Simulation summary

α-hafnium molybdate, neutral Mo monovacancy
functional: r2SCAN+U
change of the net moment by a vacancy: 0.00 μB

Ni2RuSc8 (010) (C2/m), no spin
functional: DFT-r2SCAN
work function: 3.48 eV

Nb2Cu (I4/mmm)
functional: DFT-r2SCAN
shear modulus: 52 GPa
Young's modulus: 142 GPa

GeO (P4/nmm)
functional: r2SCAN+rVV10
net moment: 0.00 μB/atom

BF5Zn (C2/c)
functional: DFT-r2SCAN
bulk modulus: 33 GPa

Th2Tl (001) (I4/mcm)
functional: DFT-r2SCAN
surface energy: 1.15 J/m2

alpha-bismuth niobate
functional: G0W0 from r2SCAN (with r2SCAN's spin-orbit coupling added)
calculated least direct gap by G0W0 with spin-orbit coupling: 4.38 eV
calculated excess of the least direct gap over the band gap by G0W0 with spin-orbit coupling: 0.06 eV

InAsTe (Pnma), elements: As and In
functional: DFT-r2SCAN
energy of the cheapest swap of As and In: 1.37 eV

O32Sn7TaW8 (P1)
functional: DFT-r2SCAN
density: 7.71 g/cm³
energy above competing phases: 65 meV/atom
cohesive energy: 5.91 eV/atom
states at Fermi level: 0.12 per eV per atom

C3GaZr4 (P63/mmc), dilute solid solution of iridium
functional: DFT-r2SCAN
heat of solution of Ir: -0.09 eV
heat of solution of Ir at saturation: 1.24 eV
change of volume by one atom of Ir: -2.7 Å³

orthorhombic Nb2Ni4O9 (Pbcn)
functional: r2SCAN, with faces that a learned potential relaxed and DFT didn't
formation energy of a 5 nm particle, from slabs that a learned potential relaxed and DFT didn't: -1.872 eV per atom

Bi2Sn2Te5 (P-3m1), scheme: MBD-FI, parts: layers
functional: HSE06 without dispersion (on r2SCAN+rVV10's structures)
exfoliation energy in HSE06 without a dispersion term: -0.1 meV/Å²